DFT results

Q: What does DD-RSH-CAM give for substitutional gadolinium on the niobium site in trigonal lithium niobate?
A: The distance from the Gd atom to its nearest neighbour, O (charge +4) is 2.20 Å, the displacement of the Gd atom from the lattice site (charge +4) is 0.33 Å, the distance from the Gd atom to its nearest neighbour, O (charge -2) is 2.18 Å and the displacement of the Gd atom from the lattice site (charge -2) is 0.01 Å.

Q: What does DD-RSH-CAM give for substitutional gadolinium on the tantalum site in LiNbO3-type lithium tantalate?
A: The distance from the Gd atom to its nearest neighbour, O (charge -2) is 2.18 Å and the displacement of the Gd atom from the lattice site (charge -2) is 0.05 Å.